DFT results

[r²SCAN] PrPt4B (space group P6/mmm): shear modulus = 70 GPa, Young's modulus = 188 GPa
[r²SCAN] Sc2Fe3Co (space group Cmcm): shear modulus = 73 GPa, Young's modulus = 184 GPa